Calculated properties

Formula & Case & Functional & Remark & Binding energy (positive if bound) relative to interstitial F 5.1 Å into the amorphous InGaZnO4 (Fermi level at the VBM of amorphous InGaZnO4) [eV] & Binding energy (positive if bound) relative to interstitial F 5.1 Å into the amorphous InGaZnO4 (Fermi level at mid-gap of amorphous InGaZnO4) [eV] \\
\hline
substitutional N on an O site with added F near the amorphous SiO2/amorphous InGaZnO4 interface & 6.5 Å into the amorphous InGaZnO4 from interface 1 & r²SCAN & one site in one model; includes a wider rearrangement of the stack; a lower state of another sort isn't counted; an unsure charge correction; not checked against measurements & 0.86 & 0.86 \\